First-principles data

formula & space group & theory & result \\
\hline
SbAsP2 & Cm & r2SCAN+rVV10 & layer thickness between outermost atomic planes 2.56 Å; center-to-center distance between adjacent layers in the bulk 5.61 Å; minimum interatomic separation between neighbouring layers 3.65 Å \\
Pd3As2S8 & P-3m1, no. 164 & r2SCAN+rVV10 & layer thickness between outermost atomic planes 9.17 Å; single-layer strain on separation from the parent crystal 0.0 %; center-to-center distance between adjacent layers in the bulk 7.44 Å; minimum interatomic separation between neighbouring layers 3.47 Å \\
CoPt3Te8 & C2/m, no. 12 & r2SCAN+rVV10 & layer thickness between outermost atomic planes 2.91 Å; single-layer strain on separation from the parent crystal -3.2 %; center-to-center distance between adjacent layers in the bulk 5.33 Å; minimum interatomic separation between neighbouring layers 3.46 Å \\
AgC3N2H6S & P-1, no. 2 & r2SCAN+rVV10 & layer thickness between outermost atomic planes 6.15 Å; center-to-center distance between adjacent layers in the bulk 6.70 Å; minimum interatomic separation between neighbouring layers 2.30 Å \\
niobium disulfide & Cmcm, no. 63 & r2SCAN+rVV10 & layer thickness between outermost atomic planes 3.12 Å; single-layer strain on separation from the parent crystal 0.0 %; center-to-center distance between adjacent layers in the bulk 6.07 Å; minimum interatomic separation between neighbouring layers 3.52 Å \\
NaInGeS3 & P21/m, no. 11 & r2SCAN+rVV10 & layer thickness between outermost atomic planes 9.45 Å; center-to-center distance between adjacent layers in the bulk 10.63 Å; minimum interatomic separation between neighbouring layers 2.96 Å \\
Ba2CuGa & R3m & r2SCAN+rVV10 & layer thickness between outermost atomic planes 4.04 Å; single-layer strain on separation from the parent crystal 1.7 %; center-to-center distance between adjacent layers in the bulk 8.72 Å; minimum interatomic separation between neighbouring layers 5.16 Å \\
Hg(PF6)I & P1, no. 1 & r2SCAN+rVV10 & layer thickness between outermost atomic planes 4.89 Å; center-to-center distance between adjacent layers in the bulk 6.27 Å; minimum interatomic separation between neighbouring layers 3.12 Å \\
RhSeF & C2/m, no. 12 & r2SCAN+rVV10 & layer thickness between outermost atomic planes 2.49 Å; center-to-center distance between adjacent layers in the bulk 4.85 Å; minimum interatomic separation between neighbouring layers 3.16 Å \\
BiRhS2 & P3m1, no. 156 & r2SCAN+rVV10 & layer thickness between outermost atomic planes 4.99 Å; single-layer strain on separation from the parent crystal 0.0 %; center-to-center distance between adjacent layers in the bulk 7.84 Å; minimum interatomic separation between neighbouring layers 3.41 Å \\
Ba6Pd2As & C2/m, no. 12 & r2SCAN+rVV10 & layer thickness between outermost atomic planes 3.38 Å; center-to-center distance between adjacent layers in the bulk 7.75 Å; minimum interatomic separation between neighbouring layers 4.90 Å \\
HgAs2S4 & C2/m & r2SCAN+rVV10 & layer thickness between outermost atomic planes 3.94 Å; center-to-center distance between adjacent layers in the bulk 5.91 Å; minimum interatomic separation between neighbouring layers 3.20 Å \\
NiRh3Se8 & C2/m & r2SCAN+rVV10 & layer thickness between outermost atomic planes 2.87 Å; center-to-center distance between adjacent layers in the bulk 5.02 Å; minimum interatomic separation between neighbouring layers 3.17 Å \\
MoO3 & Pnma & r2SCAN+rVV10 & layer thickness between outermost atomic planes 6.26 Å; center-to-center distance between adjacent layers in the bulk 6.88 Å; minimum interatomic separation between neighbouring layers 2.77 Å \\
GeSbTe3 & P21/m, no. 11 & r2SCAN+rVV10 & layer thickness between outermost atomic planes 7.31 Å; center-to-center distance between adjacent layers in the bulk 10.44 Å; minimum interatomic separation between neighbouring layers 3.93 Å \\
C5H4CdN2O5 & P21/c & r2SCAN+rVV10 & layer thickness between outermost atomic planes 6.08 Å; center-to-center distance between adjacent layers in the bulk 5.91 Å; minimum interatomic separation between neighbouring layers 1.68 Å \\
InSnF3 & Cmcm, no. 63 & r2SCAN+rVV10 & layer thickness between outermost atomic planes 4.94 Å; center-to-center distance between adjacent layers in the bulk 7.06 Å; minimum interatomic separation between neighbouring layers 3.67 Å \\
MnFeTe4 & P2/m & r2SCAN+rVV10 & layer thickness between outermost atomic planes 3.16 Å; center-to-center distance between adjacent layers in the bulk 5.81 Å; minimum interatomic separation between neighbouring layers 3.62 Å \\
NaCSO3Cl3·H2O & P21/c, no. 14 & r2SCAN+rVV10 & layer thickness between outermost atomic planes 9.89 Å; center-to-center distance between adjacent layers in the bulk 11.88 Å; minimum interatomic separation between neighbouring layers 3.51 Å \\
C12H13O9Rb & P-1, no. 2 & r2SCAN+rVV10 & layer thickness between outermost atomic planes 11.94 Å; center-to-center distance between adjacent layers in the bulk 7.83 Å; minimum interatomic separation between neighbouring layers 1.54 Å \\
CrCl2F & Immm, no. 71 & r2SCAN+U+rVV10 & layer thickness between outermost atomic planes 3.25 Å; center-to-center distance between adjacent layers in the bulk 5.80 Å; minimum interatomic separation between neighbouring layers 3.62 Å \\
Cr2Ta2O11 & R-3m, no. 166 & r2SCAN+rVV10 & layer thickness between outermost atomic planes 8.77 Å; single-layer strain on separation from the parent crystal 0.0 %; center-to-center distance between adjacent layers in the bulk 7.93 Å; minimum interatomic separation between neighbouring layers 3.04 Å \\
TiNbTe4 & P2/m, no. 10 & r2SCAN+rVV10 & layer thickness between outermost atomic planes 3.56 Å; single-layer strain on separation from the parent crystal 0.0 %; center-to-center distance between adjacent layers in the bulk 6.98 Å; minimum interatomic separation between neighbouring layers 4.01 Å \\
SrPb2P2 & R-3m & r2SCAN+rVV10 & layer thickness between outermost atomic planes 6.70 Å; single-layer strain on separation from the parent crystal -1.6 %; center-to-center distance between adjacent layers in the bulk 9.39 Å; minimum interatomic separation between neighbouring layers 3.71 Å \\
ZrSiTe4 & Cmc21, no. 36 & r2SCAN+rVV10 & layer thickness between outermost atomic planes 7.40 Å; center-to-center distance between adjacent layers in the bulk 8.05 Å; minimum interatomic separation between neighbouring layers 3.65 Å \\
In2Nb3Se4S2 & P-6m2, no. 187 & r2SCAN+rVV10 & layer thickness between outermost atomic planes 19.73 Å; single-layer strain on separation from the parent crystal 0.0 %; center-to-center distance between adjacent layers in the bulk 23.38 Å; minimum interatomic separation between neighbouring layers 3.64 Å \\
Bi4O4I3Cl & Amm2, no. 38 & r2SCAN+rVV10 & layer thickness between outermost atomic planes 6.21 Å; center-to-center distance between adjacent layers in the bulk 9.00 Å; minimum interatomic separation between neighbouring layers 4.03 Å \\
Co2MnSe6 & C2/m, no. 12 & r2SCAN+rVV10 & layer thickness between outermost atomic planes 3.02 Å; center-to-center distance between adjacent layers in the bulk 5.76 Å; minimum interatomic separation between neighbouring layers 3.52 Å \\
Ge2Te3 & R-3m, no. 166 & r2SCAN+rVV10 & layer thickness between outermost atomic planes 6.88 Å; single-layer strain on separation from the parent crystal -0.3 %; center-to-center distance between adjacent layers in the bulk 10.09 Å; minimum interatomic separation between neighbouring layers 3.93 Å \\
PdTiSe4 & P2/m, no. 10 & r2SCAN+rVV10 & layer thickness between outermost atomic planes 3.04 Å; center-to-center distance between adjacent layers in the bulk 5.87 Å; minimum interatomic separation between neighbouring layers 3.54 Å \\
MnC10O2N8H8 & P-1, no. 2 & r2SCAN+rVV10 & layer thickness between outermost atomic planes 5.12 Å; center-to-center distance between adjacent layers in the bulk 6.14 Å; minimum interatomic separation between neighbouring layers 2.35 Å \\
tritin octafluoride & P21/c, no. 14 & r2SCAN+rVV10 & layer thickness between outermost atomic planes 2.93 Å; center-to-center distance between adjacent layers in the bulk 4.67 Å; minimum interatomic separation between neighbouring layers 2.97 Å \\